First-principles data

* orthorhombic Ti3Zr in No. 65, fixed Sc3Zr cell: HSEsol electronic DOS in a window of about ±0.2 eV centered on the Fermi energy 0.835 states/eV per atom, spin polarisation of the electronic states near the Fermi level 8.70 %, maximum atom-resolved spin moment 1.600 μB
* tetragonal Cu5SbTe2 in No. 139, fixed Ni5SbTe2 cell: HSE06 electronic DOS in a window of about ±0.2 eV centered on the Fermi energy 0.292 states/eV per atom
* trigonal W2TaSi2C5 in No. 156: BLYP electronic DOS in a window of about ±0.2 eV centered on the Fermi energy 0.318 states/eV per atom
* hexagonal CdMoN2 in No. 194: PBEsol electronic DOS in a window of about ±0.2 eV centered on the Fermi energy 0.130 states/eV per atom
* Pd4SnBi in F-43m, on the lattice of Ag4SnBi: WC electronic DOS in a window of about ±0.2 eV centered on the Fermi energy 1.194 states/eV per atom
* monoclinic VTaGe4 in No. 12, pressurized to 5 GPa: r2SCAN+SOC electronic DOS in a window of about ±0.2 eV centered on the Fermi energy 0.318 states/eV per atom
* Pb2Ge3 in C2/m, on the lattice of Sn2Ge3: PBEsol electronic DOS in a window of about ±0.2 eV centered on the Fermi energy 0.139 states/eV per atom
* rhombohedral Nb2AlC in No. 166, +3% biaxial strain parallel to (0001): PBEsol electronic DOS in a window of about ±0.2 eV centered on the Fermi energy 0.484 states/eV per atom, mean carrier speed at the Fermi energy 4.509 10⁵ m/s, strain energy per atom 25.77 meV atom⁻¹, average in-plane stress (tensile positive) 8.990 GPa
* In2Ga2NSb3 in P3m1: PBEsol electronic DOS in a window of about ±0.2 eV centered on the Fermi energy 0.196 states/eV per atom
* orthorhombic CaGe in No. 63, -1.5% biaxial strain parallel to (001): HSE06 electronic DOS in a window of about ±0.2 eV centered on the Fermi energy 0.276 states/eV per atom, mean carrier speed at the Fermi energy 4.322 10⁵ m/s, strain energy per atom 3.910 meV atom⁻¹, average in-plane stress (tensile positive) -1.779 GPa
* tetragonal NbNiSi in No. 129: rMS-RPBEl electronic DOS in a window of about ±0.2 eV centered on the Fermi energy 0.798 states/eV per atom
* rhombohedral LaCu3 in No. 166, fixed SrCu3 cell: HSE06 electronic DOS in a window of about ±0.2 eV centered on the Fermi energy 0.562 states/eV per atom, mean carrier speed at the Fermi energy 5.086 10⁵ m/s
* tetragonal Ir3PtGe4 in No. 123: PBEsol electronic DOS in a window of about ±0.2 eV centered on the Fermi energy 0.664 states/eV per atom
* orthorhombic Ca2Co2BSi in No. 71, -2% biaxial strain parallel to (100): r2SCAN electronic DOS in a window of about ±0.2 eV centered on the Fermi energy 0.457 states/eV per atom, average in-plane stress (tensile positive) -3.163 GPa
* cubic Ta2WNb in No. 216: TPSS electronic DOS in a window of about ±0.2 eV centered on the Fermi energy 1.046 states/eV per atom, mean carrier speed at the Fermi energy 6.173 10⁵ m/s
* HfTaAg in P4/nmm: PBEsol electronic DOS in a window of about ±0.2 eV centered on the Fermi energy 0.819 states/eV per atom, shear modulus (VRH average) 62.29 GPa, polycrystalline Young's modulus (Hill) 164.3 GPa, elastic stiffness coefficient c11 206.8 GPa, elastic stiffness coefficient c12 116.6 GPa, elastic stiffness coefficient c13 126.4 GPa